Calculated properties

PBEsol run on Pb₂CdS₃ in No. 164 finished: elastic Debye temperature = 221.5 K